DFT results

Compound & Symmetry & System & Method & Remark & Computed band-gap energy [eV] \\
\hline
Mn$_{4}$Pd$_{4}$Ge & I4/mmm & in the unit cell of Ag$_{4}$Pd$_{4}$Ge & HSE06 & - & 0.00 \\
Sn$_{4}$AsI$_{5}$ & C2/m & - & DSH & - & 0.77 \\
W4SeTe7 & Cm & -1.6% uniaxial strain along [001] & DD-RSH-CAM & - & 1.14 \\
In$_{3}$Al$_{3}$As$_{2}$Sb$_{4}$ & P3m1 & - & TPSSh & - & 0.18 \\
AlBN$_{2}$ & P$\bar{4}$m2 & +2% (001) biaxial strain & DD-r²SCANH & - & 4.82 \\
vacancy-ordered double perovskite Rb$_{2}$WCl$_{6}$ & - & - & v2-sregTM & - & 0.00 \\
ordered PdAl$_{0.75}$In$_{1.25}$ & P$\bar{4}$3m & - & HSE03 & - & 0.00 \\
K$_{2}$ScCl$_{5}$ & P4/mmm & - & HSE06 & - & 4.80 \\
Rb$_{2}$LiInBr$_{2}$Cl$_{4}$ & P$\bar{1}$ & - & r²SCAN+D4 & - & 3.75 \\
rock-salt ZrC & Fm$\bar{3}$m & [111] axis strained uniaxially by -2% & rSCAN & - & 0.00 \\
La$_{2}$Pd$_{2}$PBiO$_{2}$ & P4mm & under an applied pressure of 5 GPa & HSE12s & - & 0.00 \\
Sc$_{2}$Pd$_{2}$ZnAu & Amm2 & - & HSE12s & - & 0.00 \\
CaCu$_{2}$O$_{4}$ & I4$_{1}$/a & in the unit cell of SrCu$_{2}$O$_{4}$ & r²SCAN0 & - & 2.95 \\
CsRbSe & P4/nmm & - & HSE06 & - & 2.66 \\
Cu10SnGe & C2/m & - & HISS & - & 0.00 \\
ordered PbHf$_{0.5}$Zr$_{0.5}$O$_{3}$ & P1 & - & MS0 & doubtful: the cells may differ in a second way, such as a distortion that only some of them made, so their differences needn't come from the stated change & 2.88 \\